DFT results

| Compound | Symmetry | Method | Compressive thermal stress along a per unit temperature rise in a fixed cell at 300 K [MPa/K] | Thermal pressure coefficient along the b axis at 300 K [MPa/K] | Temperature derivative of thermal pressure in the c direction at 300 K [MPa/K] |
|---|---|---|---|---|---|
| Bi$_2$Ge$_3$O$_9$ | P6$_3$/m | r2SCAN | 0.91 | 0.91 | 0.28 |
| 1T-Ta2CS2 | P-3m1 | r²SCAN+rVV10 | 2.6 | 2.6 | 0.73 |
| SnPbTe$_2$ | R3m | r²SCAN+rVV10 | 1.3 | 1.3 | 0.65 |
| Pt2Te3 | R-3m | r²SCAN+rVV10 | 2.1 | 2.1 | 1.4 |
| Ga$_2$Ca$_5$N$_4$ | Cmce | r2SCAN | 2.5 | 2.3 | 2.3 |
| L10 MnGa | P4/mmm | r2SCAN | 5.1 | 5.1 | 4.3 |
| TiS | P-6m2 | r2SCAN | 3.5 | 3.5 | 4.2 |
| BaGe2O5 | Cmce | r2SCAN | 3.5 | 3.0 | 3.1 |
| tetragonal yttrium pyrogermanate | - | r2SCAN | 1.9 | 1.9 | 1.6 |
| 3R-niobium disulfide | R3m | r²SCAN+rVV10 | 1.8 | 1.8 | 0.63 |
| orthorhombic silicon diselenide | Ibam | r²SCAN+rVV10 | 0.86 | 1.2 | 1.2 |
| Cr$_6$ScGe$_6$ | Amm2 | r2SCAN | 4.2 | 4.5 | 4.7 |
| InZr$_2$N MAX phase | - | r2SCAN | 3.6 | 3.6 | 3.0 |
| Pd$_3$S | Cmcm | r2SCAN | 6.4 | 5.3 | 3.3 |
| delafossite silver gallium oxide | R-3m | r2SCAN | 3.8 | 3.8 | 3.3 |
| MnP-type nickel monosilicide | - | r2SCAN | 5.7 | 4.1 | 5.0 |